Calculated properties

We ran r2SCAN+rVV10//rev-vdW-DF2 on the splitting of surface-bound SiH4 into adsorbed SiH3 and one hydrogen adatom on the silicon-terminated (112) face of tetragonal WSi2 precovered with 14.5 oxygen atoms per square nanometer (cell cross-section 1.24 nm^2) (remark: not checked against measurements; the surface itself rearranges; the layer rearranges into a lower form than its reference; the layer has a lower arrangement that the search missed; may include a further rebuilding of the surface) and found that its reaction energy with each species adsorbed separately is -0.30 eV. When the reaction Ir(CH2CH)(C2H4)(acac)* → Ir(CH2CH)(acac)* + C2H4* on Ir(100) (acac: acetylacetonate) is calculated with optB88-vdW//rev-vdW-DF2 (remark: this method puts whole depositions too far uphill), the reaction energy with each species adsorbed separately is -0.10 eV. When SiBr2I2(ads) → SiBrI2(ads) + Br(ads) on clean Si-terminated ZrSi2(021), axes c < a < b is calculated with rev-vdW-DF2 (remark: not checked against measurements), the reaction energy with each species adsorbed separately is -1.68 eV. We ran rev-vdW-DF2 on the reaction Al(N(CH3)2)I* → Al(N(CH3)2)* + I* on Al-terminated D023-ZrAl3(110) (remark: this method puts whole depositions too far uphill) and found that its reaction energy with each species adsorbed separately is 0.33 eV. We ran rev-vdW-DF2 on the ligand-dissociation step Rh(cyclo[C(CH2)CHCHCHCH])* ⟶ Rh* + cyclo[C(CH2)CHCHCHCH]* at the Rh(100) surface (remark: this method puts whole depositions too far uphill; an adsorbate's ring lies on the surface, and has nearly left its metal) and found that its reaction energy with each species adsorbed separately is -0.04 eV. When the reaction SiH2Cl* → SiH2* + Cl* (decomposition of an adsorbed fragment; the group's Cl moves to a surface Si atom that is three or more bonds from its site, and its Si atom bonds to a surface Si atom that is two bonds from its site) at the two atoms of one dimer (Si-SiH2Cl and Si-Cl) on otherwise clean Si(001)-2×1, with one Ge atom in the nearest like top site that isn't bonded to the site (2.36 nm² cell) is calculated with RPBE//r2SCAN+rVV10 (remark: not checked against measurements; a state with two lone dangling bonds may have a lower, spin-polarized form; the reference surface relaxed to a lower form), the energy change of the reaction is -0.28 eV. When the reaction O-H* + (O)2Ta(NMe2)3* → (O)3Ta(NMe2)2* + HNMe2 (later ligand exchange; following O-H* + Ta(NMe2)5 → O-Ta(NMe2)4* + HNMe2 and then O-H* + O-Ta(NMe2)4* → (O)2Ta(NMe2)3* + HNMe2; the grafted Ta is bonded to two O and one OH of the surface) on hydroxylated α-Al2O3(0001) surface with 15.3 nm⁻² of bridging OH (slab area 1.37 nm² per cell) is calculated with r2SCAN+rVV10 (remark: not checked against measurements), the energy of reaction including desorption of the gaseous product is 2.08 eV, the reaction energy, separated-product limit, at the best site found is -0.11 eV, the surface reaction energy before desorption of the gaseous product is 0.40 eV and the ΔE_des (gaseous product) is 1.68 eV. When the reaction Si-O + H2 → Si-H + H-O of one molecule with one Si-O bond in Si4O5N2 in the amorphous state (local geometry of one site picked for low-energy transition and final states: 1.65 Å bond from the attacked Si (2 O and 2 N ligands) to the leaving O (bound to 2 Si, 91° apart)) is calculated with PBE0-D3(BJ) on r2SCAN+rVV10 geometries (remark: the same calculation in r2SCAN+rVV10 missed its lab check on reaction energies; a learned potential made the glass), the ΔrE relative to the infinitely separated molecule and glass, negative if exoergic is -0.34 eV. When the etch step (*Ge)Ge(OH)3 + H2O(g) + NH3(g) → *GeH + Ge(OH)4(g) + NH3(g) (H2O breaking the last Ge-Ge back bond, with NH3 as the proton's relay; once the site has reacted with 2 H2O) on H-covered Ge(111) with one adatom bound to each topmost Ge (supercell cross-section 1.25 nm²) is calculated with rev-vdW-DF2//r2SCAN+rVV10 (remark: not checked against measurements; may include the relief of strain in an etched pit), the ΔE (separated reactants → separated products) is 0.13 eV, the reaction energy from separated reactants to adsorbed products is -0.51 eV and the E(both gaseous products desorbed) − E(both adsorbed) is 0.64 eV. When Si3H8* dissociation to SiH3SiH2SiH2* + H* on the Ni/Si termination of NiSi(111), Cp-precovered at 1.9 nm⁻² (cell cross-section 1.54 nm^2) is calculated with optB88-vdW//rev-vdW-DF2 (remark: not checked against measurements), the reaction energy with each species adsorbed separately is -1.30 eV. When the reaction Al(N(CH3)2)(Me-amd)* → Al(Me-amd)* + N(CH3)2* on Al/Cu-terminated η2-CuAl(001) (axes b < c < a) (Me-amd: N,N'-dimethylacetamidinate) is calculated with optB88-vdW//rev-vdW-DF2 (remark: this method puts whole depositions too far uphill), the reaction energy with each species adsorbed separately is 0.37 eV. When the etch step *TiCl2 + *Cl → TiCl3(g) (the Ti is an adatom, and takes Cl from the terrace) on Ti(0001) whose terrace holds 3.4 Cl atoms per nm² (1.19 nm^2 surface supercell) is calculated with rev-vdW-DF2//r2SCAN+rVV10 (remark: not checked against measurements; its electronic state is in doubt; r2SCAN+rVV10's magnetism here may be an artefact; the open-shell product is less sure), the reaction energy with the separated products as the final state is 5.30 eV, the E_des(product) is 4.80 eV and the desorption energy of the gaseous product from its lowest adsorbed form found is 4.95 eV. We ran rev-vdW-DF2 on the conversion of surface-bound CH3CH2OH to surface-bound CH2CH2OH and one H adatom on Ru(0001) with acac preadsorbed at an areal density of 2.5 nm⁻² (1.59 nm² cell, acac: acetylacetonate) (remark: not checked against measurements) and found that its reaction energy with each species adsorbed separately is 0.27 eV. We ran RPBE//r2SCAN+rVV10 on the reaction O-Zr(C5H5)(NMe2)2* + OH → O-Zr(C5H5)(NMe2)(OH)* + NMe2 (ligand's substitution by a radical; following O-H* + ZrCp(NMe2)3 → O-Zr(C5H5)(NMe2)2* + HNMe2; the grafted Zr is bonded to one O of the surface) on α-cristobalite SiO2(101) with 4.9 single silanols per nm² (1.63 nm² cell) (remark: not checked against measurements) and found that its ΔE_rxn from the separated reactants to the separated products is -2.05 eV. When the decomposition SiF2CH3* → CH3* + SiF2* on Si/Ti-terminated C54-structured TiSi2(131) (axes a < b < c) is calculated with rev-vdW-DF2 (remark: not checked against measurements), the reaction energy with each species adsorbed separately is 0.23 eV. We ran optB88-vdW//rev-vdW-DF2 on the surface step NH* + O* → OH* + N* over Hf/N-terminated HfN(100) (remark: not checked against measurements) and found that its reaction energy with each species adsorbed separately is 0.84 eV. When the etch step ClF3(g) → ClF (near the surface, with no covalent bond to it) + 2 F (each on 1 Ti), with the surface's O-O formed, and Ti-O parted (ClF3 breaking its Cl-F bond) on unmodified anatase TiO2(001) (1.28 nm^2 surface supercell) is calculated with rev-vdW-DF2//r2SCAN+rVV10 (remark: not checked against measurements; other bonds change too; the surface is metastable, as it has a lower form), the reaction energy ΔEr from the isolated reactants to the product is -2.82 eV. We ran r2SCAN+rVV10//rev-vdW-DF2 on the reaction RuCl2(CO)* → RuCl(CO)* + Cl* on Al/Ru-terminated RuAl(110) (remark: this method puts whole depositions too far uphill; the slab's lower magnetic state isn't used) and found that its reaction energy with each species adsorbed separately is -0.16 eV. We ran optB88-vdW//rev-vdW-DF2 on the reaction Cu(hfac)(cod)* + O* → Cu(hfac)* + cyclo[CH(O)CH2CH2CHCHCH2CH2CH]* on Cu(111) (cod: 1,5-cyclooctadiene, hfac: hexafluoroacetylacetonate) (remark: this method puts whole depositions too far uphill) and found that its reaction energy with each species adsorbed separately is 0.28 eV. When the ligand transfer F* + Al(NMe2)3 → NMe2* + AlF(NMe2)2, which hands NMe2 to a top Li atom (originally bonded to 5 F) on LiF(100) (1.18 nm^2 surface supercell) is calculated with RPBE//r2SCAN+rVV10 (remark: not checked against measurements; a surface atom is also pulled from its site; the product has a lower form), the ΔE_rxn (separated reactants → separated products) is 2.36 eV and the E_des(product) is 0.62 eV. When the reaction Si-O + HCl → Si-Cl + H-O of one molecule with one Si-O bond in La2Si2O7 in the amorphous state (at one 1.61 Å bond chosen for a low-energy saddle point, where the Si under attack has 4 O neighbours and the leaving O has 1 Si and 2 La, its other bonds lying at 99° and 109° to this one) is calculated with r2SCAN on r2SCAN+rVV10 geometries (remark: the same calculation in r2SCAN+rVV10 missed its lab check on reaction energies; a learned potential made the glass; other bonds change too; the search is unsure in glasses with a metal; the molecule falls apart with no barrier; the attacked bond doesn't fully break; includes a lasting rearrangement of the glass), the ΔrE relative to the infinitely separated molecule and glass, negative if exoergic is 0.39 eV. We ran RPBE//rev-vdW-DF2 on MoOI3* → MoI3* + O* on the Mo/Si-terminated (110) surface of tetragonal MoSi2 (remark: this method puts whole depositions too far uphill) and found that its reaction energy with each species adsorbed separately is 0.23 eV. When the reaction Al(CH3CH(CH2)CH3)2Cl* → Al(CH3CH(CH2)CH3)Cl* + CH3CH(CH2)CH3* on Al/Cu-terminated θ-CuAl2(101) is calculated with optB88-vdW//rev-vdW-DF2 (remark: this method puts whole depositions too far uphill), the reaction energy with each species adsorbed separately is 0.02 eV. We ran rev-vdW-DF2 on WOF4_ads + Si(CH3)3_ads → WOF3_ads + SiF(CH3)3_ads over W(110) (remark: this method puts whole depositions too far uphill) and found that its reaction energy with each species adsorbed separately is -0.27 eV.